thermal ALD of Ru on Ru(0001) from Ru(dmbd)(CO)3, then O3, then H2, doses: 10 Pa for 2 s then 100 Pa for 10 s then 100 Pa for 10 s, with 5 s purges, dmbd: 2,3-dimethylbutadiene
functional: a mean-field microkinetic model on r2SCAN+rVV10//rev-vdW-DF2 (worse than guessing on published processes)
remark: this model missed its lab check; the model has no sink for the precursor's carbon, so any that stays limits growth
lower limit of the ALD temperature window (scanned from 50 to 400 °C): 200 °C

thermal ALD growth of Rh on the Rh(211) surface by alternating (η5-C5H5)Rh(η4-C4H6) and NH<sub>3</sub> pulses, doses: 10 Pa for 2 s then 100 Pa for 10 s, with 5 s purges
functional: a mean-field microkinetic model on RPBE//rev-vdW-DF2 (worse than guessing on published processes)
remark: this model missed its lab check; every site acts as a step edge in the model; the precursor already loosens a ligand as it lands; the model has no sink for the precursor's carbon, so any that stays limits growth; near this end, the cycles swing, perhaps falsely, and their mean is taken
lower limit of the ALD temperature window (scanned from 50 to 400 °C): 325 °C